| compound | symmetry | case | functional | remark | ⟨τph-def⁻¹⟩ at 2 THz (mass difference only) [ns⁻¹] | ⟨τph-def⁻¹⟩ at 3 THz (mass difference only) [ns⁻¹] | ⟨τph-def⁻¹⟩ at 4 THz (mass difference only) [ns⁻¹] | ⟨τph-def⁻¹⟩ at 6 THz (mass difference only) [ns⁻¹] | ⟨τph-def⁻¹⟩ at 8 THz (mass difference only) [ns⁻¹] | ⟨τph-def⁻¹⟩ at 12 THz (mass difference only) [ns⁻¹] |
|---|---|---|---|---|---|---|---|---|---|---|
| 4H-SiC | P63mc | lead on the silicon site (Pb_Si), 4H polytype, Si(h) site, q = 0, defect concentration 1×10²⁰ cm⁻³ | PBEsol (partly with r²SCAN force constants) + T-matrix and Boltzmann transport | the same calculation in r2SCAN missed its lab check; from a small supercell, whose images affect the defect strongly | 6.1 | 100 | 810 | 100 | 59 | 68 |